- gaseous CHBrI, name: bromoiodomethyl radical: ωB97X-D3(BJ) Hirshfeld spin population on the Br atom 0.16, Hirshfeld spin population on the I atom 0.15